ZrSiC2 (space group #186) / HSE06@PBE / calculated Eg: 1.60 eV
InZrN2 (space group #123) / r2SCAN / volume: 12.6 Å³ per atom